Simulation summary

When the reaction [C5H7O2]* + Mo(C6H6)2 → [C5H7O2]Mo(C6H6)* + C6H6 at a full inhibitor layer of acetylacetone (enol) (bound by Hacac + NH2* → C5H7O2* + NH3; 3.4 per nm²) on amorphous Si3N4 with 4.3 NH2 and 4.3 NH per nm² (1.16 nm² cell, gas at 10 Pa) is calculated with transition-state theory on HSE06-D3(BJ)//r2SCAN+rVV10 (remark: not checked against measurements; from a constrained structure, not a true saddle; its edge-sharing tetrahedra may be unusually reactive; one patch of a glass that a learned potential made; the slab has a lower form; the top may be a constrained point on the way into the layer; with estimated vibrations), the log10 of the reverse rate constant in s⁻¹ (250 °C) is 8.0.
When the reaction AlMe3 → C3H8Al* + H* (by C-H scission; AlMe3 = trimethylaluminium) at a full inhibitor layer of butanethiol (bound by BuSH → C4H9S* + ½ H2; 5.7 per nm²), less one molecule per cell, on Ru(0001) (clean surface) (surface cell area 1.57 nm², p = 10 Pa) is calculated with transition-state theory on optB88-vdW//r2SCAN+rVV10 (remark: not checked against measurements; from a constrained structure, not a true saddle; other bonds change too; the top may be a constrained point on the way into the layer; with estimated vibrations), the log10 of the reverse rate constant in s⁻¹ (250 °C) is 1.6.
We ran transition-state theory on rev-vdW-DF2//r2SCAN+rVV10 on the reaction Mo(CO)6 → Mo(CO)5* + CO* at a full inhibitor layer of pivalic acid (bound by tBuCOOH → C5H9O* + O* + ½ H2; 2.6 per nm²), less one molecule per cell, on Mo(110) (clean surface) (surface cell area 1.54 nm², p = 10 Pa) (remark: not checked against measurements; with estimated vibrations) and found that its log10 of the reverse rate constant in s⁻¹ (250 °C) is 3.3 and its log10 of the reaction probability per collision (250 °C) is 0.0.
We ran transition-state theory on r2SCAN+rVV10 on the reaction [C2H3O2]* + HfCpCl3 → Cl* + [C2H3O2]Hf(C5H5)Cl2* (HfCpCl3 = trichloro(cyclopentadienyl)hafnium) at a full inhibitor layer of acetic acid (bound by AcOH → C2H3O2* + ½ H2; 7.4 per nm²), less one molecule per cell, on W(110) (clean surface) (surface cell area 1.48 nm², p = 10 Pa) (remark: not checked against measurements; a product has no bond to the surface, and might desorb; an unconfirmed saddle; with estimated vibrations) and found that its log10 of the reverse rate constant in s⁻¹ (250 °C) is -1.5.
When the reaction HfCl4 → HfCl3* + Cl* at a full inhibitor layer of butanethiol (bound by BuSH → C4H9S* + ½ H2; 5.4 per nm²), less one molecule per cell, on Pt(111) (clean surface) (surface cell area 1.67 nm², p = 10 Pa) is calculated with transition-state theory on optB88-vdW//r2SCAN+rVV10 (remark: not checked against measurements; from a constrained structure, not a true saddle; the inhibitors move aside, over an unknown barrier; the top may be a constrained point on the way into the layer; with estimated vibrations), the log10 of the reverse rate constant in s⁻¹ (250 °C) is 12.9 and the log10 of the forward rate per site in s⁻¹, ignoring the reverse reaction (250 °C) is 4.1.
We ran transition-state theory on r2SCAN+rVV10 on the reaction HfCl4 → HfCl3* + Cl* at a full inhibitor layer of butylamine (bound by BuNH2 + OH* → C4H10N* + H2O; 4.2 per nm²) on a-HfO$_{2}$ slab with 6.7 surface OH per nm² (surface cell area 1.19 nm², p = 10 Pa) (remark: not checked against measurements; from a constrained structure, not a true saddle; one patch of a glass that a learned potential made; other bonds change too; with estimated vibrations) and found that its log10 of the reverse rate constant in s⁻¹ (250 °C) is 7.3 and its log10 of the forward rate per site in s⁻¹, ignoring the reverse reaction (250 °C) is 4.1.
We ran transition-state theory on optB88-vdW//r2SCAN+rVV10 on the reaction C5H4N* + H2 → pyridine + H* at a full inhibitor layer of pyridine (bound by pyridine → C5H4N* + ½ H2; 4.7 per nm²) on Cu(111) (clean surface) (surface cell area 1.48 nm², p = 10 Pa) (remark: r2SCAN+rVV10 missed its lab check on layers' densities and losses) and found that its log10 of the reverse rate constant in s⁻¹ (250 °C) is -0.4, its Arrhenius activation energy of desorption of the gaseous product (250 °C) is 0.60 eV, its log10 of the rate constant of desorption of the gaseous product in s⁻¹ (250 °C) is 11.5 and its log10 of the reaction probability per collision (250 °C) is -10.8.
When the reaction RuO4 → RuO3* + O* at a full inhibitor layer of N,N-dimethylaniline (bound by PhNMe2 → C8H10N* + ½ H2; 2.2 per nm²), less one molecule per cell, on bare TiN(100) slab (surface cell area 1.78 nm², p = 10 Pa) is calculated with transition-state theory on r2SCAN+rVV10 (remark: not checked against measurements; from a constrained structure, not a true saddle; its electronic state is in doubt; other bonds change too; with estimated vibrations), the log10 of the reverse rate constant in s⁻¹ (250 °C) is 6.0.
We ran transition-state theory on r2SCAN+rVV10 on the reaction HfCp(NMe2)3 → Hf(C5H5)(NMe2)2* + NMe2* (opening one of the surface's Si-O bonds; HfCp(NMe2)3 = (cyclopentadienyl)tris(dimethylamido)hafnium) on dehydrated amorphous SiO$_{2}$ with 1.4 free OH groups per nm² and strained, exposed Si atoms (surface cell area 1.45 nm², p = 10 Pa) (remark: this method missed its lab check on sticking probabilities; a lower path may exist; an unconfirmed saddle; one patch of a glass that a learned potential made; the slab has a lower form; with estimated vibrations) and found that its log10 of the reverse rate constant in s⁻¹ (250 °C) is -2.2 and its log10 of the reaction probability per collision (250 °C) is 0.0.
When the reaction HfCl4 → HfCl3* + Cl* on amorphous Al$_{2}$O$_{3}$ surface with 7.2 F atoms per nm² (surface cell area 1.11 nm², p = 10 Pa) is calculated with transition-state theory on r2SCAN+rVV10 (remark: this method missed its lab check on sticking probabilities; an unconfirmed saddle; one patch of a glass that a learned potential made; the slab has a lower form; with estimated vibrations), the log10 of the reverse rate constant in s⁻¹ (250 °C) is 7.7.